Simulation summary

Within optB88-vdW, AgCuIn4(110) [Cmme, #67] (d_slab = 4.7 Å) (remark: doubtful: it includes the strain energy of another functional's geometry) is found to have a surface energy of 0.6 J/m2.
Within LDA, Cl substituting for Se in antifluorite Li2Se [Fm-3m] (1 in 16) is found to have a substitution energy of 0.9 eV.
Ga4Al2SbP2N3 [Pm, #6] was studied in BLYP (remark: doubtful: it includes the strain energy of another functional's geometry), where its energy of mixing from Ga4Al2P3N3 and Ga4Al2Sb3N3 in the Pm structure equals 89.92 meV/atom.
Fe3Ni2(001) [Immm, #71] (d_slab = 20.0 Å) was studied in vdW-DF-cx, where its calculated band gap equals 0.0 eV.
Within HSE, the (110) surface of InN [F-43m] (14.1 Å film) is found to have an electron affinity of 4.8 eV. Experiment gives InN (P63mc) an electron affinity of 5.8 eV.
A freestanding sheet of MgSn3O4 [I4mm, #107] (1L) was studied in HSE06@PBE, where its calculated smallest direct gap equals 3.456 eV.
Within PBE+D3(BJ), SnMoS4 [Pmmn, #59] is found to have a calculated band gap of 0.0 eV.
Within WC, MgCdZn2Te4(010) [Cm, #8] (d_slab = 9.0 Å) is found to have an electron affinity of 3.7 eV.
Within MACE-MPA-0 (machine-learned potential), the point defect V(O)[0] (site 3 of 3) in HfTi3O8 [Cmmm, #65] (supercell size: 24 atoms, reference: pure elements) is found to have a formation energy of 4.4 eV.
Within r²SCAN, CsCl-type ruthenium monosilicide(110) [Pm-3m, #221] (d_slab = 6.1 Å) is found to have a work function of 4.9 eV.
TaNbC2 [P4/mmm] was studied in GGA-PBE, where its bulk modulus equals 313 GPa.
Pb2SnSe2Te(110) [I4/mmm, #139] (d_slab = 12.2 Å) was studied in LDA, where its electron affinity equals 4.0 eV.